{"compound": "zinc-blende ZnS", "space_group": "F-43m", "system": "vacancy of Zn, in its lowest form at each charge", "method": "r2SCAN", "remark": "not checked against measurements", "relaxation volume (charge -2, Fermi level at the valence band top) [Å³]": -9.0, "relaxation volume (charge -2, Fermi level at the conduction band bottom) [Å³]": -27.7, "slope of the formation energy with tensile biaxial strain in the (001) plane (charge -2, Fermi level at the valence band top) [meV/%]": 35, "slope of the formation energy with tensile strain under uniaxial stress along [110] (charge -2, Fermi level at the valence band top) [meV/%]": 18}
{"compound": "zinc blende GaSb", "space_group": "F4̄3m", "system": "Ga-site In (InGa), neutral charge state", "method": "PBEsol", "distance from In to Sb (the 4 nearest Sb) [Å]": 2.78}
{"compound": "clean Cu₂O(111) surface", "system": "surface Cu atom (bonded to O; 1.2 Å below the surface's top heavy atom; one of 4 alike)", "method": "HSE06 ΔSCF on r2SCAN+rVV10 geometries", "remark": "its lab check passed, but had no case like this; another termination may be more stable; the surface is metastable, as it has a lower form; its calibration, in a metal, may not carry over; less sure for a transition metal in a compound", "core-level Cu 2p3/2 binding energy (from the vacuum level, calibrated to one measured line) [eV]": 937.76}
{"compound": "beta-Si₃N₄", "space_group": "P6₃/m", "system": "Ge–H defect pair (Ge_Si–Hᵢ), charge 0, spin 1/2, about Cs symmetry, nucleus: H with 1 N at 1.00 Å, part of the defect, 2.36 Å from the atom with the most spin", "method": "HSE06", "remark": "this charge is never the stable one", "isotropic ¹H hyperfine coupling a [MHz]": 0.24, "axial ¹H hyperfine coupling b (A∥ = a + 2b) [MHz]": 1.58, "net spin on the atom (in its Voronoi cell) [electrons]": 0.001}
{"compound": "hydroxylated bixbyite Y2O3(111), with 3.1 bridging OH per nm²", "system": "reaction O-H* + HfCl4 → O-HfCl3* + HCl (first ligand exchange), 1.94 nm² cell", "method": "ωB97M-V//r2SCAN+rVV10", "remark": "not checked against measurements", "adsorption energy before reaction (negative if bound) [eV]": -3.83}
{"compound": "the reaction CNH* → NH* + C* on Hf/N-terminated HfN(100)", "method": "rev-vdW-DF2", "remark": "not checked against measurements; the program warned about an electronic state", "reaction energy (each species adsorbed separately) [eV]": 0.68}
{"compound": "gaseous 1,5-cyclooctadiene (cod)", "system": "C atom (bonded to 2 H and 2 C; one of 4 alike), free molecule", "method": "HSE06 ΔSCF on r2SCAN+rVV10 geometries", "core-level C 1s binding energy (from the vacuum level, calibrated to one measured line) [eV]": 290.50, "core-level C 1s binding-energy shift (relative to C bonded to 4 H in gaseous CH4) [eV]": -0.34}
{"compound": "pseudomorphic Ir on Mo(100)", "system": "1 monolayer", "method": "r2SCAN+rVV10", "remark": "the slab's magnetism may be an artefact", "work function [eV]": 5.17, "shortest distance from the first layer to substrate Mo [Å]": 2.54, "Bader charge per atom of the first layer [e]": -0.81, "magnitude of the top layer's Hirshfeld spin moment per atom [μB]": 0.03, "top layer's d-band centre relative to the Fermi level [eV]": -2.34}